crystal & case & theory & remark & result \\
\hline
freestanding (0001)-oriented film of wurtzite AlN (P63mc, 4 cation layers thick) & OH⁻/H⁺ adsorbed on the positive/negative polar surface, 3 of each per 2×2 supercell of area 33 Å² & r2SCAN+rVV10 & not checked against measurements & percent change in the distance between cation planes 1 and 2 with respect to the bulk (counting from the positively polarized surface) 11.9 %; percent change in the distance between cation planes 2 and 3 with respect to the bulk (counting from the positively polarized surface) 0.1 %; percent change in the distance between cation planes 3 and 4 with respect to the bulk (counting from the positively polarized surface) 0.5 % \\
an extra Mg atom in amorphous Ta2N & relaxed from the largest voids, mean over sites & r2SCAN meta-GGA & this method missed its lab check; a learned potential made the glass; the glass settled further at some sites; single hops understate the barrier to diffusion & minimum migration energy for one hop 2.15 eV; solution energy at the transition state of the lowest-barrier hop (bulk Mg reference) 2.80 eV \\
a-InGaZnO$_{4}$ & O atom (bonded to 2 Ga and 1 Zn; 2.95 Å from the defect) at an O vacancy (charge +2; the missing O was bonded to 2 Ga and 1 Zn; nearest metals Ga at 2.3 Å, Zn at 2.6 Å, Ga at 3.0 Å, Ga at 3.4 Å and Zn at 3.4 Å) & r2SCAN meta-GGA & such values missed their lab check; a learned potential made the glass & ¹⁷O C_Q 5.75 MHz; quadrupolar asymmetry parameter η$_{Q}$ 0.56 \\
5-cation-layer unsupported (011) slab of polar Pmn2_1 HfO$_{2}$ & indexed on a 3.4 × 5.1 × 3.8 Å cell, with 4 H2O taken up on each face per 43 Å² cell, faces named by its polarization as cut & PBEsol on r2SCAN+rVV10 geometries & not checked against measurements & parent bulk phase energy with the monoclinic (P21/c) bulk set to zero 115.1 meV per cation \\
dissociative electron attachment to gas-phase C$_{2}$F$_{6}$ yielding C$_{2}$F$_{5}$⁻ + F & parent molecule: hexafluoroethane & PBE0-D3(BJ)//ωB97X-D3(BJ) & not checked against measurements & thermochemical threshold E$_{th}$(0 K) 3.56 eV \\
gaseous MoO2(acac)2 & 10 Pa in 100 Pa of N2, acac: acetylacetonate & unimolecular rate theory on CCSD(T)//PBE0-D3(BJ) & the same calculation in ωB97M-V missed its lab check on main-group rates & log10 k$_{uni}$ (k$_{uni}$ in s⁻¹, summed over all one-step decomposition channels) at 100 °C -13.4; log10 k$_{uni}$ (k$_{uni}$ in s⁻¹, summed over all one-step decomposition channels) at 200 °C -8.0; log10 k$_{uni}$ (k$_{uni}$ in s⁻¹, summed over all one-step decomposition channels) at 300 °C -4.4; log10 k$_{uni}$ (k$_{uni}$ in s⁻¹, summed over all one-step decomposition channels) at 400 °C -1.9; temperature giving a total first-order rate constant of 0.01 s⁻¹ for one-step unimolecular decomposition 395 °C \\
GaAs (gallium monoarsenide) & Ti$_{Ga}$, spin state with total moment 1 μB for defect charge 0 and 2 μB for defect charge -1 & HISS & such values missed their lab check & photon energy of vertical emission on electron capture at charge 0, if radiative 0.43 eV; vertical photoionization energy for electron emission from charge state -1 0.65 eV; classical (Franck-Condon) emission energy for radiative hole capture at charge -1 1.07 eV; vertical photoionization energy for hole emission from charge state 0 1.29 eV \\
reaction Rh(cod)(Cp)* + O* → Rh(cyclo[CH2CH2CHCHCH2CHCHCH])(Cp)* + OH* on Rh(111) precovered with 5.1 O per nm² & 1.57 nm² cell, cod: 1,5-cyclooctadiene & rev-vdW-DF2 & this method missed its lab check on clean surfaces' barriers; the clean surface's cell may differ in width; it binds differently on the clean surface & transition-state destabilisation relative to the clean surface, both energies referenced to the gas (positive = less stable) 0.62 eV \\
Mg-substituted polar orthorhombic HfO$_{2}$ with Mg on 3.12% of cation sites and 1.56% of the O sites vacant to compensate it & biaxially strained (-2%) (111) film, single Hf$_{31}$MgO$_{63}$ SQS, coherent polarization reversal through the tetragonal structure & HSE06 on r2SCAN+rVV10 geometries & - & calculated electronic band gap (at the transition state) 5.69 eV \\
tetragonal HfO$_{2}$:Gd,Nb (P42/nmc, 3.12% Gd and 3.12% Nb relative to all cations) & fully relaxed, single Hf$_{30}$GdNbO$_{64}$ SQS & DFT (PBEsol) & not checked against measurements & tr(ε$_{∞}$)/3 5.21 \\
the gas-phase dissociative electron attachment e⁻ + CuCl(NH3) → Cu(NH3) + Cl⁻ & - & CCSD(T)//ωB97X-D3(BJ) & not checked against measurements & thermochemical threshold E$_{th}$(0 K) 1.56 eV \\
bare W(110) versus amorphous SiO2 with 4.1 OH per nm² & initial uptake of dimethylbis(methylcyclopentadienyl)hafnium with no inhibitor, precursor at 10 Pa & transition-state theory on optB88-vdW//r2SCAN+rVV10 (no better than guessing on published processes) & r2SCAN+rVV10 missed its lab check on sticking probabilities; first steps on ideal surfaces, not a film's selectivity; one patch of a glass that a learned potential made; the slab has a lower form; this approach missed its lab check on selectivity; uptake on W(110) may be too high & lg of the substrate-to-substrate uptake rate ratio, W(110) divided by SiO$_{2}$, T = 150 °C 0.0; lg of the substrate-to-substrate uptake rate ratio, W(110) divided by SiO$_{2}$, T = 250 °C 0.1; lg of the substrate-to-substrate uptake rate ratio, W(110) divided by SiO$_{2}$, T = 350 °C 0.4 \\